DFT results

Task: estimate the r2SCAN result for H at the Σ19 (116)[1-10] symmetric tilt grain boundary in bcc Mo (one solute atom per 0.61 nm²) (remark: not checked against measurements).
Answer: FS segregation energy with the solute in its most stable site on either fracture surface, interstitial site in bulk Mo as zero (negative = bound) -1.32 eV